Computed values

Q: What does r²SCAN on r²SCAN+rVV10 geometries give for a C atom (bonded to 3 H and Si; one of 3 alike) of intact adsorbed SiMe3(NMe2) on pristine ruthenium (0001) substrate (coverage 0.99 per nm²)?
A: The net Bader charge of the carbon atom in the ground state is -0.70 e and the spread of initial-state C 1s binding-energy shifts over like sites (maximum minus minimum) is 0.22 eV.

Task: estimate the r²SCAN on a learned potential's geometries result for an added oxygen atom in amorphous Al60Ti40 (mean over cells) (remark: a learned potential made the glass).
Answer: mean hop length along the easiest endless path 1.5 Å

Task: estimate the HSE06 + Boltzmann transport with a constant mean free path result for MgPt5P (P4/mmm) (r2SCAN structure) (remark: not checked against measurements).
Answer: three-axis-averaged transverse orbital Δρ/ρ(0) at Bℓ = 100 T nm (ℓ the mean free path) 1.3 %, three-axis-averaged transverse orbital Δρ/ρ(0) at Bℓ = 1000 T nm (ℓ the mean free path) 29 %, longitudinal orbital MR (three-axis average, field × mean free path = 100 T nm) 0.36 % and longitudinal orbital MR (three-axis average, field × mean free path = 1000 T nm) 13 %

Task: estimate the transition-state theory on rev-vdW-DF2//r²SCAN+rVV10 result for Mo(CO)6 adsorbed on a full inhibitor layer of butyltrihydroxysilane (bound by Si(nBu)(OH)3 → SiC4H11O3* + ½ H2; 5.4 per nm²) on clean (110) surface of tungsten (1.48 nm² cell, gas at 10 Pa) (remark: not checked against measurements; with estimated vibrations).
Answer: log₁₀ of the equilibrium fractional surface coverage of the undissociated molecule at 250 °C, reactions excluded -10.0

Task: estimate the RPBE//r²SCAN+rVV10 result for the etch step HF(g) → F (on 1 Ga) + H (on 1 O) (HF splitting its H-F bond, starting over Ga and O) on amorphous InGaZnO4 with 6.9 OH per nm² (1.16 nm² cell) (remark: not checked against measurements; one patch of a glass that a learned potential made; other bonds change too; the surface is metastable, as it has a lower form).
Answer: reaction energy of the same dissociation from separated reactants to the lowest-energy product found (bonding may differ from the equation) -1.13 eV

Q: What does a collision-limit estimate on PBE0-D3(BJ) give for the gas-phase reaction Si(OMe)3(OEt) → Si(OMe)3 + OEt (remark: not checked against measurements)?
A: The maximum possible log10 k∞ at 200 °C, k∞ in s⁻¹ is -33.5, the maximum possible log10 k∞ at 300 °C, k∞ in s⁻¹ is -24.1 and the maximum possible log10 k∞ at 400 °C, k∞ in s⁻¹ is -17.5.

Task: estimate the ωB97X-D3(BJ) result for gaseous Ge(OH)(OtBu)⁻ (doublet, anion of: (tert-butoxo)(hydroxo)germanium).
Answer: shortest Ge–O bond length (central atom to ligand) 1.881 Å, longest Ge–O distance from the central atom to a ligand 1.909 Å and O–Ge–O valence angle 93 °

Q: What does r2SCAN meta-GGA give for the asymmetric 68° grain boundary (6 1 -13)/(-6 5 -7) in D022 Al3Ti (remark: not checked against measurements)?
A: The grain boundary energy is 1.43 J m⁻².

Task: estimate the DFT (PBEsol) result for the band of the wag of SiH2 bonded to Si (mixed with the wag of H bonded to two Si; one mode per cell) at the reacting site after the step Si2H6(g) → Si2H5* + H* (at the two atoms of one dimer (bare Si and bare Ge)) on clean Si(001)-2×1 (2.4 nm² cell) (remark: the product may have lower forms).
Answer: harmonic frequency ω 756 cm-1

Task: estimate the r2SCAN meta-GGA result for an interstitial boron atom paired with a substitutional chlorine atom on the copper site in Cu (Fm-3m) (108-site supercell, 3.97 Å apart, sharing 1 host neighbour, B beside 6 Cu) (remark: not checked against measurements; the lone B has another site of nearly the same energy).
Answer: E_bind (> 0 attractive, < 0 repulsive) 0.018 eV

Task: estimate the HSE06 hybrid DFT result for a N dopant on an O site complexed with a C dopant on an O site (N_O–C_O) in monoclinic HfO2 (in its lowest form at each charge) (remark: its two charges lie on unlike sites or axes; not checked against measurements).
Answer: (2+/+) level relative to the valence band maximum 3.21 eV, pressure coefficient of the (+2/+1) transition level relative to the valence band maximum -8 meV/GPa and pressure coefficient of the energy separation from the (+2/+1) level up to the CBM 8 meV/GPa

Q: What does r²SCAN+rVV10 give for oxygen vacancy (V_O) close to the interface between amorphous HfO2 and amorphous InGaZn4O7 (0.2 Å into the amorphous HfO2 from interface 1, total charge 0, reaction: the O vacancy + H2 → 2 H on its cations) (remark: one path at one site in one model; not checked against measurements)?
A: The relative energy of the initial state (zero: separated neutral site and H2 gas molecule) is 0.37 eV and the ΔEFS vs. neutral site + H2(g) is -1.12 eV.

Task: estimate the r2SCAN meta-GGA result for an O atom (bonded to 4 In; 3.67 Å from the defect) at an O vacancy (charge 0; the missing O was bonded to 3 In; nearest metals In at 1.7 Å, In at 2.0 Å, In at 2.6 Å, In at 3.8 Å and In at 3.8 Å) in am-In2O3 (remark: such values missed their lab check; a learned potential made the glass; it may ionize in a larger cell).
Answer: electric quadrupole coupling constant C_Q of the O-17 nucleus -2.85 MHz and quadrupolar asymmetry parameter ηQ 0.79

Task: estimate the HSE06 ΔSCF on r²SCAN geometries result for a Ga atom (neighbours O at 1.87, 1.88, 1.90 and 1.98 Å; nearest metal Zn at 3.05 Å) in amorphous In-Ga-Zn oxide (In:Ga:Zn = 4:1:1) (defect-free, quenched sample 1) (remark: not checked against measurements; a learned potential made the glass).
Answer: Ga 2p BE shift vs. mean Ga BE of the defect-free film 0.35 eV

Task: estimate the optB88-vdW//rev-vdW-DF2 result for the elementary step CH3C(CH3)NH* + * → CH3C(CH3)N* + H* on TaSi2(10-12) with Si termination (remark: the same calculation in rev-vdW-DF2 missed its lab check; the surface itself rearranges).
Answer: transition-state energy relative to the adsorbed reactant 0.99 eV and TS energy vs. gas-phase reactant -0.80 eV

Task: estimate the r²SCAN+rVV10 result for the etch step NF3(g) → 3 F (each on 1 Si) + N (on 1 N), with the surface's Si-N parted (NF3 breaking its N-F bond) on bare β-Si3N4(0001) slab (1.50 nm² cell) (remark: the surface is metastable, as it has a lower form).
Answer: calculated band gap of the thin slab before the reaction step, including surface states 2.87 eV and calculated electronic gap of the thin slab model with surface-bound products, counting surface states 1.70 eV